r2SCAN+rVV10 predicts that an unsupported (10-10) nanosheet of 6 cation layers taken from the wurtzite polymorph of ZnO (P6_3mc) (2×1 cell, bare, 1 Ga on Zn sites and 1 N on O sites per 34 Å² cell, dopants in the middle layers) (remark: not checked against measurements) has a mean effective coordination number of Ga of 3.9, a mean bond length of Ga of 1.883 Å, a mean Bader charge of Ga of 1.77 e, a mean number of cations bound to N of 4, a mean bond length of N of 1.920 Å and a mean Bader charge of N of -1.52 e.